Computed values

According to transition-state theory on rev-vdW-DF2//r2SCAN+rVV10, the reaction Ru(C6H6)(chd·H)* + H2 → RuH(C6H6)* + chd·H2 on product state of O-H* + Ru(C6H6)(chd) → O-Ru(C6H6)(chd·H)* on a-HfO2 at 6.7 OH nm⁻² (1.19 nm² cell, gas at 10 Pa) (remark: not checked against measurements; a lower path may exist; one patch of a glass that a learned potential made; other bonds change too) has an Arrhenius activation energy of the reaction from the adsorbed state at 250 °C of 0.82 eV, a common logarithm of the forward reaction rate coefficient (per second, from the adsorbed state) at 250 °C of 3.3, a log10(k_rev/s⁻¹) at 250 °C of 10.3 and a log10 of the reactive sticking coefficient at 250 °C of -9.1.
According to transition-state theory on optB88-vdW//r2SCAN+rVV10, the reaction HfCp2Me2 → C12H15Hf* + H* (by C-H scission; HfCp2Me2 = bis(cyclopentadienyl)dimethylhafnium) at a full inhibitor layer of butanethiol (bound by BuSH → C4H9S* + ½ H2; 5.7 per nm²) on bare Ru(0001) (1.57 nm² cell, gas at 10 Pa) (remark: not checked against measurements; from a constrained structure, not a true saddle; the inhibitors move aside, over an unknown barrier; with estimated vibrations) has an Arrhenius activation energy of the reaction from the adsorbed state at 250 °C of 5.41 eV, a common logarithm of the forward reaction rate coefficient (per second, from the adsorbed state) at 250 °C of -41.5 and a log10 of the reactive sticking coefficient at 250 °C of -53.4.
According to r2SCAN+rVV10, the reaction Ru(acac)3 → RuC15H21O6* (in which its C bonds to the surface's O; Ru(acac)3 = tris(acetylacetonato)ruthenium) on hydroxylated monoclinic ZrO2(-111), with 4.5 bridging OH per nm² (1.33 nm² cell) (remark: this method missed its lab check on barriers; crowded by its periodic images) has an apparent barrier (transition state vs. separated reactants) of -0.80 eV.
At the HSE06-D3(BJ)//r2SCAN+rVV10 level, tetrakis(dimethylamido)hafnium adsorbed on a full inhibitor layer of (3-aminopropyl)triethoxysilane (bound by APTES → SiC9H22NO3* + H*; 1.7 per nm²), less one molecule per cell, on NH2/NH-terminated amorphous Si3N4 (4.3 NH2/nm², 4.3 NH/nm²) (1.16 nm² cell) (remark: not checked against measurements; one patch of a glass that a learned potential made; the slab has a lower form) shows an energy change on adsorption of the intact molecule (negative if bound) of -1.02 eV.
At the transition-state theory on optB88-vdW//r2SCAN+rVV10 level, WOCl4 adsorbed on a full inhibitor layer of butanethiol (bound by BuSH → C4H9S* + ½ H2; 6.1 per nm²), less one molecule per cell, on bare W(110) (1.48 nm² cell, gas at 10 Pa) (remark: not checked against measurements; it binds more strongly between the inhibitors; the adsorbed precursor is ionized, so this holds only at about one per cell; the reference layer relaxed to a lower form; with estimated vibrations) shows a log10 of the equilibrium fractional coverage by the intact molecule at 400 °C, ignoring reactions of -0.7.
At the transition-state theory on HSE06-D3(BJ)//r2SCAN+rVV10 level, the reaction [C6H6N]* + Hf(NMe2)4 → NMe2* + [C6H6N]Hf(NMe2)3 (Hf(NMe2)4 = tetrakis(dimethylamido)hafnium) at a full inhibitor layer of aniline (bound by aniline + OH* → C6H6N* + H2O; 4.9 per nm²), less one molecule per cell, on hydroxylated (0001) face of hexagonal wurtzite ZnO with OH in bridging positions at 5.6 groups per nm² (1.44 nm² cell, gas at 10 Pa) (remark: not checked against measurements; a higher saddle may lie on the way; a surface atom is drawn up, over an unknown barrier; no saddle was found; the polar slab has an unscreened field; the products lie above the transition state; with estimated vibrations) shows a log10 of the reactive sticking coefficient at 250 °C of -32.3.
At the transition-state theory on rev-vdW-DF2//r2SCAN+rVV10 level, MoO2Cl2 adsorbed on a full inhibitor layer of octylphosphonic acid (bound by OctPO3H2 → PC8H18O3* + ½ H2; 5.9 per nm²), less one molecule per cell, on Mo(110) (clean surface) (1.54 nm² cell) (remark: not checked against measurements; it binds more strongly between the inhibitors; the reference layer relaxed to a lower form; with estimated vibrations) shows a molecular desorption activation energy from the local Arrhenius slope at 400 °C of 0.61 eV, a log10 of the molecular desorption rate constant in s⁻¹ at 250 °C of 10.5, a log10 of the molecular desorption rate constant in s⁻¹ at 400 °C of 11.8 and a log10 of the molecular desorption rate constant in s⁻¹ at 550 °C of 12.6.
At the transition-state theory on optB88-vdW//r2SCAN+rVV10 level, the reaction RuCp2 → C10H9Ru* + H* (by C-H scission; RuCp2 = bis(cyclopentadienyl)ruthenium) on bare Co(0001) (0.84 nm² cell, gas at 10 Pa) (remark: r2SCAN+rVV10 missed its lab check on sticking probabilities; a higher saddle may lie on the way; crowded by its periodic images; the adsorbed molecule has a nearly broken bond; with estimated vibrations) shows an Arrhenius activation energy of the reaction from the adsorbed state at 250 °C of 0.67 eV and a common logarithm of the forward reaction rate coefficient (per second, from the adsorbed state) at 250 °C of 5.2.
At the transition-state theory on rev-vdW-DF2//r2SCAN+rVV10 level, bis(ethylcyclopentadienyl)ruthenium adsorbed on a full inhibitor layer of aniline (bound by aniline → C6H6N* + ½ H2; 3.9 per nm²), less one molecule per cell, on Cu(100) (clean surface) (1.01 nm² cell, gas at 10 Pa) (remark: not checked against measurements; crowded by its periodic images; with estimated vibrations) shows a log10 of the equilibrium fractional coverage by the intact molecule at 250 °C, ignoring reactions of -7.6.
At the optB88-vdW//r2SCAN+rVV10 level, the reaction Ru(chd)(CO)2* + H2 → Ru(chd)(CO)(H2)* + CO on Ru(chd)(CO)3-dosed a-Al2O3, 7.2 OH/nm², i.e. Ru(chd)(CO)3 → Ru(chd)(CO)2* + CO (1.11 nm² cell) (remark: not checked against measurements; one patch of a glass that a learned potential made; the slab has a lower form) shows a reaction energy from the separated reactants to the adsorbed products of 1.17 eV, a reaction energy from the separated reactants to the separated products of 1.45 eV and an energy required to desorb the gaseous product of 0.27 eV.
According to transition-state theory on r2SCAN+rVV10, the reaction O-H* + Mo(PhEt)2 → O-Mo(PhEt)(PhEt·H)* (Mo(PhEt)2 = bis(ethylbenzene)molybdenum) on model native oxide of Mo: a-MoO3, 4.1 OH nm⁻² (1.46 nm² cell, gas at 10 Pa) (remark: this method missed its lab check on sticking probabilities; a higher saddle may lie on the way; a lower path may exist; one patch of a glass that a learned potential made; other bonds change too; the product can fall back, so it assumes a further step that takes 1 s; with estimated vibrations) has a log10 of net reaction events per site per second at 150 °C, disregarding competing reactions of -13.1, a log10 of net reaction events per site per second at 250 °C, disregarding competing reactions of -10.7, a log10 of net reaction events per site per second at 350 °C, disregarding competing reactions of -9.1 and a log10 of net reaction events per site per second at 450 °C, disregarding competing reactions of -7.9.
According to transition-state theory on r2SCAN+rVV10, the reaction [C7H8N]* + MoCl5 → Cl* + [C7H8N]MoCl4 at a full inhibitor layer of p-toluidine (bound by toluidine → C7H8N* + ½ H2; 5.6 per nm²) on pristine TiN(100) (1.78 nm² cell, gas at 10 Pa) (remark: not checked against measurements; from a constrained structure, not a true saddle; the adsorbed precursor is ionized, so this holds only at about one per cell; with estimated vibrations) has a log10 of the attempt frequency for reaction from the adsorbed state in s⁻¹ at 400 °C of 10.8 and a common logarithm of the forward reaction rate coefficient (per second, from the adsorbed state) at 400 °C of -49.3.
At the r2SCAN+rVV10 level, the reaction Ru(EtCp)2 → C14H17Ru* + H* (by C-H scission; Ru(EtCp)2 = bis(ethylcyclopentadienyl)ruthenium) at a full inhibitor layer of butylphosphonic acid (bound by BuPO3H2 + OH* → PC4H10O3* + H2O; 3.8 per nm²), less one molecule per cell, on disordered RuO2 layer on Ru(0001), with 3.8 OH per nm² (a model of ruthenium's native oxide) (1.57 nm² cell) (remark: an unconfirmed saddle; one patch of a glass that a learned potential made; the reference layer relaxed to a lower form) shows a reacting H···O separation at the transition state of 1.00 Å, a reacting C···H separation at the transition state of 2.06 Å and a reacting C···Ru separation at the transition state of 2.21 Å.
According to transition-state theory on r2SCAN+rVV10, the reaction Cl* + HfCp(NMe2)3 → NMe2* + Hf(C5H5)Cl(NMe2)2 (HfCp(NMe2)3 = (cyclopentadienyl)tris(dimethylamido)hafnium) on α-cristobalite SiO2(101) with 4.9 Cl per nm² (1.63 nm² cell, gas at 10 Pa) (remark: this method missed its lab check on sticking probabilities; a lower path may exist) has a log10 of net reaction events per site per second at 150 °C, disregarding competing reactions of -8.2, a log10 of net reaction events per site per second at 250 °C, disregarding competing reactions of -7.4, a log10 of net reaction events per site per second at 350 °C, disregarding competing reactions of -6.8 and a log10 of net reaction events per site per second at 450 °C, disregarding competing reactions of -6.4.
According to transition-state theory on optB88-vdW//r2SCAN+rVV10, the reaction Ge-H* + MoO2Cl2 → Ge-(MoO2Cl2·H)* on H-passivated Ge(100)-2×1 with each dimer atom bonded to one H (1.28 nm² cell, gas at 10 Pa) (remark: r2SCAN+rVV10 missed its lab check on sticking probabilities; the product can fall back, so it assumes a further step that takes 1 s; with estimated vibrations) has a log10 of net reaction events per site per second at 150 °C, disregarding competing reactions of -10.5, a log10 of net reaction events per site per second at 250 °C, disregarding competing reactions of -11.1, a log10 of net reaction events per site per second at 350 °C, disregarding competing reactions of -11.4 and a log10 of net reaction events per site per second at 450 °C, disregarding competing reactions of -11.7.
According to transition-state theory on optB88-vdW//r2SCAN+rVV10, the reaction Mo(cht)(CO)2* + H2 → MoH(CO)2(cht·H)* (and then MoC9H10O2 leaves to the gas) on Si(100)-(2×1), with one H on each dimer atom, carrying the product of Mo(cht)(CO)3 → Mo(cht)(CO)2* + CO (1.18 nm² cell, gas at 10 Pa) (remark: not checked against measurements; with estimated vibrations) has an Arrhenius activation energy of the reaction from the adsorbed state at 250 °C of 1.09 eV, a common logarithm of the forward reaction rate coefficient (per second, from the adsorbed state) at 250 °C of 0.5, a log10(k_rev/s⁻¹) at 250 °C of 9.7, a 250 °C desorption rate constant of the gaseous product, as log10(k/s⁻¹) of 12.7 and a log10 of the reactive sticking coefficient at 250 °C of -11.8.